DFT results

| crystal | case | method | remark | oxygen K-edge photoabsorption cross section at peak 1 of 2 [Mb] | O K-edge XANES peak height (absolute cross section, 2nd of 2 peaks) [Mb] |
|---|---|---|---|---|---|
| underdense amorphous InGaZnO$_4$ of density 5.53 g/cm³ | O atom (neighbours Ga at 1.84 Å (which has 4 O), Zn at 1.89 Å (4 O), Zn at 1.96 Å (4 O)), defect-free, melt-quenched sample 1, broadened by 1 eV, energy scale aligned to the experimental peak of ZnO | r2SCAN with a full core hole | not checked against measurements; a learned potential made the glass | 1.21 | 0.75 |